First-principles data

ωB97M-V//r²SCAN+rVV10 gives the reaction C2F3O2* + H2O → CF3COOH + OH* at a full inhibitor layer of CF3COOH (bound by CF3COOH + NH2* → C2O2F3* + NH3; 3.4 per nm²) on amorphous Si3N4 with 4.3 NH2 and 4.3 NH per 100 Å² of surface (1.16 nm² surface unit cell) (remark: r2SCAN+rVV10 missed its lab check on layers' densities and losses; a higher saddle may lie on the way; its edge-sharing tetrahedra may be unusually reactive; one patch of a glass that a learned potential made; the slab has a lower form) a reaction barrier from the adsorbed state of 0.84 eV and a saddle-point energy relative to the isolated reactants of 0.25 eV. ωB97M-V//ωB97X-D3(BJ) predicts that RuCl⁻ formation by gas-phase elimination of atomic F from RuFCl⁻ (remark: not checked against measurements) has a dissociation energy D_0 of 5.85 eV. r²SCAN+rVV10 predicts that a C atom (in C3H9AlNO; bonded to 3 H and C; one of 2 alike) of the adsorbed product of the step O-AlMe(OiPr)* + NH3 → O-Al(NH2)(OiPr)* + CH4 (earlier: AlMe2(OiPr) monomer binds at O-H and loses Me as CH4) on silanol-terminated SiO2 (α-cristobalite, (101) face) with 4.9 single ≡Si–OH sites per nm² (surface concentration Γ = 0.61 nm⁻²) (remark: the product may have lower forms) has a bonded C–H distance of 1.09 angstrom, an interatomic distance between bonded C atoms of 1.52 angstrom and a height h above the top non-H atom of the adsorbate-free slab of 1.5 angstrom. B2GP-PLYP-D3(BJ)//ωB97X-D3(BJ) predicts that gaseous IrF5⁻ (doublet, anion of: iridium pentafluoride) has a relative electronic energy of the quartet state (doublet = 0) of 0.30 eV. LDA on rescaled PBEsol geometries gives the (1 1 -1) facet of MoSi2 (C11b structure, unreconstructed, vicinal to (110), lowest-energy edge termination in PBEsol at midway chemical potentials, whose least coordinated atom is Si with 5 neighbours, with 1 more Si atom per period than the crystal and its terraces would have) (remark: not checked against measurements) a WF of 4.54 eV. transition-state theory on optB88-vdW//r²SCAN+rVV10 gives the reaction MoOCl4 → MoOCl3* + Cl* at a full inhibitor layer of acetic acid (bound by AcOH → C2H3O2* + ½ H2; 7.4 per nm²), less one molecule per cell, on clean (110) surface of tungsten (lateral cell area 1.48 nm², under 10 Pa of gas) (remark: not checked against measurements; a product has no bond to the surface, and might desorb; each molecule is taken to wait as the bound ion; the inhibitors move aside, over an unknown barrier; the top may be a constrained point on the way into the layer; with estimated vibrations) a base-10 logarithm of the reverse rate coefficient in s⁻¹ at 400 °C of 6.0. harmonic transition-state theory on RPBE//rev-vdW-DF2 gives the dissociation of adsorbed AlCl into adsorbed Al and Cl on Ru(0001) a 200 °C forward rate constant, log10(k/s⁻¹) of 1.9, a 300 °C forward rate constant, log10(k/s⁻¹) of 3.7, a 400 °C forward rate constant, log10(k/s⁻¹) of 5.0, a 300 °C reverse rate constant per site at unit coverages, log10(k/s⁻¹) of 9.8 and a log10 of the probability of reaction per surface impingement from the gas at 300 °C of 0.0. r2SCAN meta-GGA gives a C interstitial defect in β-Ga2O3 (charge 0, at a 3-fold site of O, C1 symmetry, local vibrational mode: the 2nd highest of 2, an asymmetric Ga-C-Ga stretch) (remark: its lab check passed, but had no case like this) a harmonic isotope shift ν(¹³C) − ν(¹²C) for substitution of the defect C atom of -31.4 cm⁻¹.